DFT results

1. clean (110) surface of NiAl, C atom (bonded to 3 H and Al; one of 2 alike) of intact adsorbed AlMe2(OiPr), coverage 1.08 per nm²: r2SCAN+rVV10 distance from C to its nearest bonded H neighbour 1.09 angstrom, longest C–H bond length 1.10 angstrom, C–Al bond length 1.97 angstrom, vertical offset Δz from the highest non-H atom of the pre-adsorption surface 3.3 angstrom
2. gas-phase reaction GaCl(NMe2)2 → Ga(NMe2)2 + Cl: PBE0-D3(BJ) initial-state Ga-Cl bond length for the ligand that is lost 2.145 angstrom, total WMBO to the leaving ligand 0.93, relaxed stretching force constant of the bond being broken 225 N/m, Bader fragment charge of the leaving ligand before dissociation -0.62 e, non-ZPE-corrected dissociation energy to fragments in their unrelaxed geometries 455 kJ/mol
3. isolated Ta⁰–Re⁰ atom pair, lowest electronic state found, relative to the separate atoms: scalar-relativistic r2SCAN (remark: not checked against measurements; lacks spin-orbit coupling, which matters here) two-body interaction energy at 1.8 Å separation -2.504 eV, two-body interaction energy at 2 Å separation -4.226 eV
4. InGaZnO4 in P2/m, vacancy–gallium defect pair (Vac_In–Ga_Zn), Ga and Zn ordered in rows, charge -1, spin 1/2, on the In site with 6 O at a mean 2.19 Å, about Cs symmetry, nucleus: In with 6 O at 2.10 to 2.27 Å, 2.22 Å from the atom with the most spin, mean of 2 alike: DFT-HSE06 (remark: the isotropic part lacks core polarization) isotropic part of the ¹¹⁵In hyperfine interaction -78.6 MHz, axial component of the ¹¹⁵In hyperfine tensor, (A∥ − a_iso)/2 -2.13 MHz
5. non-crystalline In–Ga–Zn oxide with [In]:[Ga]:[Zn] = 1:3:6, Zn atom (bonded to 4 O at 1.94 to 1.99 Å), defect-free, quenched sample 1: LAK on r2SCAN geometries (remark: such values missed their lab check; a learned potential made the glass; the sign means little, as η is near 1) ⁶⁷Zn quadrupole coupling C_Q (eQV_zz/h) -14.7 MHz
6. isolated Be⁰–Os⁰ atom pair, lowest electronic state found, the interaction energy over the bare nuclei's repulsion: scalar-relativistic r2SCAN (remark: not checked against measurements) Coulomb screening factor for atoms 0.45 Å apart 0.0680, Coulomb screening factor for atoms 0.5 Å apart 0.0550, Coulomb screening factor for atoms 0.6 Å apart 0.0370
7. Ti in P6_3/mmc, substitutional Cu on the Ti site at a prismatic ⟨a⟩ edge dislocation, Burgers vector 1/3⟨11-20⟩, line along [0001], glide plane (1-100), one defect per 9.2 Å of line: DFT-PBEsol nearest-neighbor distance of Cu in the bulk 2.8 angstrom, Löwdin charge of Cu in the bulk 0.47 e
8. gas-phase reaction GeMe3(OMe) → GeMe2(OMe) + Me: a collision-limit estimate on r2SCAN-D4//PBE0-D3(BJ) (remark: not checked against measurements) upper bound on log10(k∞/s⁻¹) at 200 °C -15.0, upper bound on log10(k∞/s⁻¹) at 300 °C -9.2, upper bound on log10(k∞/s⁻¹) at 400 °C -5.0
9. an O vacancy near the interface of amorphous Al2O3 on amorphous SiO2, 1.4 Å into the amorphous SiO2 from interface 2, at a site bonded to 1 Al + 1 Si: DFT-r2SCAN (remark: one site in one model; not converged with the cell's size; the same calculation in HSE06 missed its lab check) ε(+2/0) − E_VBM, a-Al2O3 2.24 eV
10. RuH(PF2)2(PF3)2 adsorbed on the Ru(0001) surface: rev-vdW-DF2 (remark: a bond is so stretched that an adsorbate may be little more than its pieces; some starts fell apart, so it may be short-lived) minimum Ru(ads)-Ru(surf) bond distance 2.75 angstrom, nearest-neighbour P_ads–Ru_surf distance 2.27 angstrom, nearest-neighbour H_ads–Ru_surf distance 1.78 angstrom, max. Ru-P bond length (adsorbate) 2.26 angstrom, max. F-P bond length (adsorbate) 1.62 angstrom, Ru-H bond length of the adsorbed species 1.81 angstrom
11. reaction MoI5(g) + e⁻ → MoI4⁺(g) + I(g) + 2e⁻: B2GP-PLYP-D3(BJ)//ωB97X-D3(BJ) (remark: not checked against measurements) Eth (thermochemical, 0 K) 8.62 eV
12. TiSi2 in Cmcm, randomly distributed substitutional Ti on Si sites, 3.0 per 100 lattice sites, or 5% of the Si sites: DFT-PBEsol typical nearest-neighbour Ti–Ti separation 3.17 angstrom, typical nearest-neighbor distance from Ti to Si 2.55 angstrom, typical nearest-neighbour Si–Si separation 2.46 angstrom
13. reaction Co(iPr-dad)* → Co(CH3CH(CH3)NCHCHNC(CH3)CH3)* + H* on Al/Co-terminated CoAl(110), iPr-dad: 1,4-diisopropyl-1,4-diazabutadiene: harmonic transition-state theory on optB88-vdW//rev-vdW-DF2 (remark: the same calculation in rev-vdW-DF2 missed its lab check on barriers) log10(kf/s⁻¹) at 200 °C 12.2, log10(kf/s⁻¹) at 300 °C 12.3, log10(kf/s⁻¹) at 400 °C 12.4, log10 of the reverse rate coefficient in s⁻¹ per surface site at 300 °C, for unit coverages of the reacting species 7.9
14. amorphous In-Ga-Zn oxide (In:Ga:Zn = 2:1:3), In atom (neighbours O at 2.08, 2.10, 2.14, 2.16 and 2.16 Å; nearest metal Zn at 2.93 Å; 5.45 Å from the defect) at an O vacancy (charge +1; the missing O was bonded to 2 In and 2 Zn; nearest metals In at 1.8 Å, Zn at 1.8 Å, Zn at 2.4 Å, In at 2.4 Å and Zn at 3.7 Å): DFT-r2SCAN (remark: not checked against measurements; a learned potential made the glass; it may ionize in a larger cell; this method's Ga and In couplings were 30 to 70% too small in two measured radicals; the isotropic part lacks core polarization; this form is never the stable one in HSE06) ¹¹⁵In hyperfine tensor average (Axx + Ayy + Azz)/3 58.0 MHz, ¹¹⁵In A-tensor principal value (smallest by absolute value) 54.9 MHz, principal hyperfine parameter Aii of ¹¹⁵In (second largest in magnitude) 55.5 MHz, ¹¹⁵In hyperfine coupling tensor principal component (largest in magnitude) 63.5 MHz
15. anatase-structured TiO2, (001) film strained 50% of the way to the lattice of SrVO3, space group I41/amd, the ideal anatase cell's axes a ≤ b, single domain at 0 K and fixed strain: DFT-PBEsol (remark: the same calculation in r2SCAN+rVV10 missed its lab check) mean static dielectric constant ε0 58.5, out-of-plane static κ 29.4, static κ along the a axis 73.1, b-axis static k value 73.1, static permittivity parallel to the c axis 29.4
16. bare Cu(111) slab, reaction MoCl5 → MoCl4* + Cl* at a full inhibitor layer of 3-hexyne (bound by hexyne → C6H9* + ½ H2; 2.7 per nm²), less one molecule per cell,, 1.48 nm² cell: rev-vdW-DF2//r2SCAN+rVV10 (remark: not checked against measurements; an unconfirmed saddle; the inhibitors move aside, over an unknown barrier) TS energy relative to separated reactants -2.41 eV, activation barrier from the adsorbed state 0.17 eV, change in transition-state energy on inhibition, inhibited minus uninhibited, most favourable site on each surface -0.02 eV
17. gas-phase reaction WH2Cp2 → WH2Cp + Cp: RPBE//PBE0-D3(BJ) (remark: not checked against measurements; a ground state's spin is unsure) enthalpy of reaction at 298 K 452.2 kJ/mol
18. isolated He⁰–Ta⁰ atom pair, lowest electronic state found, relative to the separate atoms: scalar-relativistic CCSD(T) (remark: not checked against measurements) two-body interaction energy at 0.1 Å separation 9051.2 eV, two-body interaction energy at 0.125 Å separation 6194.7 eV, two-body interaction energy at 0.15 Å separation 4436.0 eV, two-body interaction energy at 0.2 Å separation 2462.0 eV, two-body interaction energy at 0.25 Å separation 1488.6 eV, two-body interaction energy at 0.3 Å separation 967.7 eV
19. Si0.5Ge0.5(100)-(2×1) slab with every dimer atom bonded to a single F, etch step (*Ge)2(*SiF)GeF + HF(g) → (*Ge)(*SiF)GeF2 + *GeH (HF breaking the Ge-Ge back bond), 1.22 nm² cell: HSE06-D3(BJ)//r2SCAN+rVV10 (remark: not checked against measurements; one random arrangement of the alloy) adsorption energy before reaction (negative if bound) -0.47 eV, energy change from the separated reactants to the product 0.30 eV
20. fluorinated m-HfO2(-111) with 18.3 F/nm², ligand transfer F* + AlCl(CH3)2 → CH3* + AlFCl(CH3), which hands CH3 to a top Hf atom (originally bonded to 5 F and 3 O), 1.31 nm² cell: r2SCAN+rVV10 (remark: not checked against measurements; the starting site has a lower form; the surface is metastable, as it has a lower form) adsorption energy before reaction (negative if bound) -1.47 eV
21. La on Si's site in a stack of amorphous SiO2 between TiN(001) electrodes with 1.7 more O per nm², 2.9 Å from the electrode's outer plane at interface 1, at a site bonded to 1 N + 3 O, 8.6×10¹³ per cm²: DFT-r2SCAN (remark: one site in one model; the defect moves or rebonds away from this site; not checked against measurements) formation energy at the electrode's Fermi level (against double hcp La and Si) -2.05 eV
22. Au2TiAl in Fm-3m, (110) top surface, current in that plane and perpendicular to [1-10], single crystal with fully diffuse surfaces: RPBE + a Boltzmann size-effect model (remark: not checked against measurements; its bulk resistivity comes from a calculation that missed its lab check; the lattice has imaginary phonons at 295 K in one or more functionals) resistivity of a 5 nm wide square wire at 295 K 72.0 μΩ cm, resistivity of a 10 nm wide square wire at 295 K 61.5 μΩ cm, resistivity of a 20 nm wide square wire at 295 K 56.3 μΩ cm
23. ion-pair production in the gas phase (e + SbOF3 → SbF3⁺ + O⁻ + e): r2SCAN-D4//ωB97X-D3(BJ) (remark: not checked against measurements) Eth (thermochemical, 0 K) 12.32 eV
24. 4H-SiC in P6_3mc, carbon–carbon defect pair (C_i–C_i), 4H polytype, charge 0, Cs symmetry, local vibrational mode: the highest of 7, shared by the defect's C and C: HSE06 at r2SCAN's lattice harmonic frequency 1636 cm-1